DFT results

Within r2SCAN+rVV10, the reaction O-H* + HfCl4 → O-HfCl3* + HCl at a full inhibitor layer of (dimethylamino)trimethylsilane (bound by SiMe3(NMe2) + H* → SiC3H9* + C2H7N; 2.7 per nm²), less one molecule per cell, on amorphous MoO3 with 4.1 OH per nm² (a model of molybdenum's native oxide) (1.46 nm² cell) (remark: a surface atom is drawn up, over an unknown barrier; an unconfirmed saddle; one patch of a glass that a learned potential made) is found to have a reacting H-Cl distance at the transition state of 1.31 Å, a reacting Hf-O distance at the transition state of 1.99 Å, a reacting O-H distance at the transition state of 2.18 Å and a reacting Hf-Cl distance at the transition state of 2.87 Å.
Within r2SCAN+rVV10, the reaction O-H* + MoCl5 → O-MoCl4* + HCl at a full inhibitor layer of benzotriazole (bound by benzotriazole + OH* → C6H4N3* + H2O; 2.1 per nm²) on a-SiO<sub>2</sub> (4.1 OH/nm²) (1.45 nm² cell) (remark: one patch of a glass that a learned potential made; the slab has a lower form) is found to have a reacting H-Cl distance at the transition state of 1.50 Å, a reacting Mo-O distance at the transition state of 2.04 Å, a reacting O-H distance at the transition state (shortest of 3) of 1.06 Å, a reacting O-H distance at the transition state (longest of 3) of 1.40 Å and a reacting Mo-Cl distance at the transition state of 2.56 Å.
Within r2SCAN+rVV10, the reaction O-H* + MoO2Cl2 → O-MoO2Cl* + HCl at a full inhibitor layer of acetylacetone (enol) (bound by Hacac + OH* → C5H7O2* + H2O; 3.6 per nm²), less one molecule per cell, on a-Al<sub>2</sub>O<sub>3</sub> (7.2 OH/nm²) (1.11 nm² cell) (remark: one patch of a glass that a learned potential made; the slab has a lower form) is found to have a reacting H-Cl distance at the transition state of 1.66 Å, a reacting Mo-O distance at the transition state of 1.90 Å, a reacting O-H distance at the transition state of 1.09 Å and a reacting Mo-Cl distance at the transition state of 3.19 Å.
The reaction O-H* + HfCl4 → O-HfCl3* + HCl at a full inhibitor layer of trimethoxy(propyl)silane (bound by Si(nPr)(OMe)3 + H* → SiC5H13O2* + CH4O; 1.8 per nm²) on O-covered TiN(111) (1 ML O in the sites the next N layer would occupy), 1/3 of the O carrying H (1.62 nm² cell) was studied in r2SCAN+rVV10 (remark: an unconfirmed saddle), where its reacting H-Cl distance at the transition state equals 1.37 Å, its reacting Hf-O distance at the transition state equals 2.14 Å, its reacting O-H distance at the transition state equals 1.58 Å and its reacting Hf-Cl distance at the transition state equals 2.65 Å.
The reaction O-H* + MoCl5 → O-MoCl4* + HCl at a full inhibitor layer of ethanol (bound by EtOH + OH* → C2H5O* + H2O; 5.6 per nm²), less one molecule per cell, on Cu<sub>2</sub>O(100) with bridging OH at an areal density of 5.6/nm², standing in for copper's native oxide (1.43 nm² cell) was studied in r2SCAN+rVV10 (remark: an unconfirmed saddle), where its reacting H-Cl distance at the transition state equals 1.32 Å, its reacting Mo-O distance at the transition state equals 1.96 Å, its reacting O-H distance at the transition state equals 1.84 Å and its reacting Mo-Cl distance at the transition state equals 2.73 Å.
Within r2SCAN+rVV10, the reaction O-H* + MoCl5 → O-MoCl4* + HCl at a full inhibitor layer of 3-hexyne (bound by hexyne + H* → C6H11*; 2.5 per nm²) on a-HfO<sub>2</sub> (6.7 OH/nm²) (1.19 nm² cell) (remark: an unconfirmed saddle; one patch of a glass that a learned potential made) is found to have a reacting H-Cl distance at the transition state of 1.38 Å, a reacting Mo-O distance at the transition state of 1.88 Å, a reacting O-H distance at the transition state of 1.59 Å and a reacting Mo-Cl distance at the transition state of 2.68 Å.
The reaction O-H* + MoCl5 → O-MoCl4* + HCl at a full inhibitor layer of butylphosphonic acid (bound by BuPO3H2 + OH* → PC4H10O3* + H2O; 4.5 per nm²), less one molecule per cell, on hydroxylated m-ZrO<sub>2</sub>(-111) with 4.5 × 10¹⁴ bridging OH/cm² (1.33 nm² cell) was studied in r2SCAN+rVV10 (remark: an unconfirmed saddle; the reference layer relaxed to a lower form), where its reacting H-Cl distance at the transition state equals 1.51 Å, its reacting Mo-O distance at the transition state equals 1.84 Å, its reacting O-H distance at the transition state equals 1.28 Å and its reacting Mo-Cl distance at the transition state equals 2.68 Å.
The reaction [C2H4S2]H* + MoCl5 → [C2H4S2]MoCl4* + HCl at a full inhibitor layer of 1,2-ethanedithiol (bound by ethanedithiol + NH2* → C2H5S2* + NH3; 3.4 per nm²), less one molecule per cell, on amorphous Si3N4 with 4.3 NH2 and 4.3 NH per nm² (1.16 nm² cell) was studied in r2SCAN+rVV10 (remark: one patch of a glass that a learned potential made; the reference layer relaxed to a lower form; the slab has a lower form), where its reacting H-Cl distance at the transition state equals 1.48 Å, its reacting Mo-S distance at the transition state equals 2.45 Å, its reacting S-H distance at the transition state equals 1.70 Å and its reacting Mo-Cl distance at the transition state equals 2.76 Å.
Within r2SCAN+rVV10, the reaction O-H* + MoO2Cl2 → O-MoO2Cl* + HCl at a full inhibitor layer of trimethoxy(propyl)silane (bound by Si(nPr)(OMe)3 + H* → SiC5H13O2* + CH4O; 2.0 per nm²), less one molecule per cell, on a-TiO<sub>2</sub> (4.1 OH/nm²) (1.46 nm² cell) (remark: one patch of a glass that a learned potential made) is found to have a reacting H-Cl distance at the transition state of 1.44 Å, a reacting Mo-O distance at the transition state of 2.17 Å, a reacting O-H distance at the transition state of 1.34 Å and a reacting Mo-Cl distance at the transition state of 3.00 Å.
The reaction O-H* + MoO2Cl2 → O-MoO2Cl* + HCl at a full inhibitor layer of bis(dimethylamino)dimethylsilane (bound by SiMe2(NMe2)2 + H* → SiC4H12N* + C2H7N; 3.1 per nm²), less one molecule per cell, on a-Ta<sub>2</sub>O<sub>5</sub> (4.7 OH/nm²) (1.27 nm² cell) was studied in r2SCAN+rVV10 (remark: one patch of a glass that a learned potential made; the slab has a lower form), where its reacting H-Cl distance at the transition state equals 1.51 Å, its reacting Mo-O distance at the transition state equals 1.97 Å, its reacting O-H distance at the transition state equals 1.25 Å and its reacting Mo-Cl distance at the transition state equals 2.78 Å.
The reaction O-H* + MoCl5 → O-MoCl4* + HCl at a full inhibitor layer of butylphosphonic acid (bound by BuPO3H2 + OH* → PC4H10O3* + H2O; 1.4 per nm²), less one molecule per cell, on amorphous WO3 with 4.1 OH per nm² (a model of tungsten's native oxide) (1.46 nm² cell) was studied in r2SCAN+rVV10 (remark: one patch of a glass that a learned potential made), where its reacting H-Cl distance at the transition state equals 1.46 Å, its reacting Mo-O distance at the transition state equals 1.98 Å, its reacting O-H distance at the transition state equals 1.32 Å and its reacting Mo-Cl distance at the transition state equals 2.69 Å.